| compound | system | method | remark | widening of the opening (mean in-plane move of the nearest atoms away from the guest) [Å] | largest displacement of an atom of the sheet [Å] | deformation energy of the sheet [eV] | net spin moment [μB] |
|---|---|---|---|---|---|---|---|
| one N2 molecule on free-standing monolayer h-BN with a triangular nine-atom hole (six B and three N) whose 9 rim atoms each carry one H | at the transition state for permeation | r²SCAN+rVV10 | a lower path may be missing | 0.07 | 0.29 | 0.05 | 0.00 |
| one H2 molecule on free-standing graphene with a divacancy | at the transition state for permeation | r²SCAN+rVV10 | the molecule can also react with the sheet | 0.03 | 0.11 | 0.56 | 0.00 |
| one H2 molecule on free-standing monolayer 1H-WSe2 with two Se vacancies, one in each face and as close as they can be | at the transition state for permeation | r²SCAN+rVV10 | the gas bonds to the opening on its way, and may stay there; the molecule splits and forms again on the way; the molecule can also react with the sheet | -0.01 | 0.20 | 0.30 | 0.00 |